- orthorhombic Mo2 Ta3 W2 in Fmmm, No. 69: r²SCAN unit cell dimension a 3.202 Å, b 4.608 Å, c-axis length 31.51 Å, ρ 15.75 g/cc, average nearest-neighbor distance 2.722 Å, Ta–neighbour distance averaged over the 8 closest atoms 2.806 Å
- Co3NiSi2 in Pmn21, Pd substituting for Co (site 2 of 3), 1 in 12: r²SCAN unit cell dimension a 3.721 Å, b 4.936 Å, c-axis length 7.027 Å, mean dopant-site bond length (CN = 13) 2.578 Å, per-atom volume change ΔV/V_0 2.324 %
- tetragonal Fe4 Mn3 Ni4 Pd3 in P4mm, No. 99, copper at the nickel position (CuNi) (site 4 of 4), with 12.5% copper: PBEsol unit cell dimension a 2.658 Å, c-axis length 24.39 Å, mean dopant-site bond length (CN = 12) 2.552 Å, per-atom volume change ΔV/V_0 0.317 %
- Nb2Mo3S7Se3 in Cm: r²SCAN+D3(BJ) unit cell dimension a 12.49 Å, b 3.276 Å, c-axis length 14.64 Å, ρ 5.404 g/cc, average nearest-neighbor distance 2.443 Å, cell angle beta (conventional cell) 106.4 °
- tetragonal Al2 Ga1 In1 N4 in P-42c, No. 112, magnesium at the indium position (MgIn), 1/4 substitution: r²SCAN unit cell dimension a 4.542 Å, c-axis length 9.058 Å, mean dopant-site bond length (CN = 4) 2.095 Å, per-atom volume change ΔV/V_0 -0.896 %
- cubic Ag4 O4 S1 Te1 in P213, No. 198, tin at the silver position (SnAg) (3-fold site), 1/16 substitution: r²SCAN unit cell dimension a 8.862 Å, mean dopant-site bond length (CN = 3) 2.174 Å, per-atom volume change ΔV/V_0 4.208 %
- cubic Al2 Cu1 Ir1 in Fm-3m, No. 225, lead at the aluminum position (PbAl), 1/16 substitution: r²SCAN unit cell dimension a 6.028 Å, mean dopant-site bond length (CN = 8) 2.736 Å, per-atom volume change ΔV/V_0 2.861 %
- monoclinic Mo1 Nb11 in C2/m, No. 12: r²SCAN unit cell dimension a 4.635 Å, b 14.03 Å, c-axis length 6.566 Å